Task: estimate the r2SCAN+DMFT at 600 K with no U on the anions and a fixed double counting, paramagnetic, from the conductivity under 0.5 eV result for NiAs-type manganese arsenide (double counting: fixed, bands: r2scan, kelvin: 600, wavelength: 5000).
Answer: plasma energy ħω_p from σ1(ω) below 0.5 eV in dynamical mean-field theory 3.61 eV

Task: estimate the r2SCAN+rVV10 result for ZrCa2N2 (space group P-3m1).
Answer: magnetization M 0.00 μB per atom

Task: estimate the r2SCAN meta-GGA result for Nb4FeSi (space group P4/mcc).
Answer: shear modulus G 99 GPa and elastic modulus (E) 252 GPa

Task: estimate the HSE06 hybrid DFT result for cadmium pyroantimonate (space group Fd-3m).
Answer: volume per atom 12.4 Å³ per atom

Task: estimate the Boltzmann equation in r2SCAN, with Ag's mass set to 40 result for Y2AgTe (space group R-3m) (temperature: 300, mass of: Ag, mass: 40.0).
Answer: mean relative phonon linewidth at room temperature (BTE, r2SCAN, one element's mass changed) 3.67 %, relative coherence contribution to the lattice thermal conductivity at room temperature (BTE, r2SCAN, one element's mass changed) 6.21 %, four-phonon scattering fraction for heat-carrying modes at room temperature from the Boltzmann transport equation with r2SCAN and an altered atomic mass for one element 6.3 % and phonon MFP at 50% κL accumulation at room temperature from the r2SCAN BTE with the atomic mass of one element modified 8.8 nm

Task: estimate the DD-RSH-CAM with spin-orbit coupling result for γ-Cu3SbS3.
Answer: calculated minimum direct energy gap less the fundamental gap with the dielectric-dependent range-separated hybrid DD-RSH-CAM 0.21 eV

Task: estimate the r2SCAN+U result for CuV2O6 (space group P-1) (remark: without scattering by spins).
Answer: κph,a (300 K, r2SCAN+U BTE) 7.32 W/(m·K), κ_lat,b (300 K, BTE, r²SCAN+U) 4.70 W/(m·K), c-axis lattice thermal conductivity at room temperature from the Boltzmann transport equation with r2SCAN+U 4.52 W/(m·K), largest principal value of the r2SCAN+U BTE lattice thermal conductivity tensor at room temperature 7.74 W/(m·K) and directionally averaged isotopically pure lattice thermal conductivity κ_lat at room temperature from the Boltzmann transport equation with r²SCAN+U 5.16 W/(m·K)

Task: estimate the an optimally tuned hybrid (PBE-based, with a spin-orbit correction) result for NbTi2La2RbO10 (space group P4mm).
Answer: calculated band gap indirectness (E_dir − Eg) from the optimally tuned hybrid 0.04 eV

Task: estimate the a photodiode's simulation (drift-diffusion, with HSE06's gap and AMSET on r2SCAN's bands) result for As16S17 (space group P1).
Answer: photodetector bandwidth 0.63 GHz, efficiency-bandwidth product 0.63 GHz, saturation photocurrent per unit area 20.4 A/cm² and quantum efficiency η at λ = 355 nm 100 %

Task: estimate the AMSET without the carriers' screening of phonons (r2SCAN's bands fitted to HSE06's, with spin-orbit coupling) result for Cu2CaO4 (space group I4_1/a).
Answer: Fröhlich scattering fraction for electrons in the impurity-free crystal at 900 K 96 %, AMSET n-type PF_best/PF_worst at 900 K and the optimal doping for the best axis 1.2, n-type PF_max at 900 K (AMSET, best axis) 8.5 μW/(cm K²), σ (AMSET, ne = 10¹⁹ cm⁻³, T = 900 K) 5 S/cm and AMSET carrier mobility at an n-type doping level of 10¹⁹ cm⁻³ and T = 900 K 3 cm²/(V s)

Q: What does perturbation theory (r2SCAN) give for diopside-type MgCaGe2O6?
A: The AMSET input high-frequency relative permittivity is 3.2.

Task: estimate the r2SCAN+rVV10 result for ZnMgTe2 (space group P-4m2).
Answer: shear modulus G 17 GPa and elastic modulus (E) 46 GPa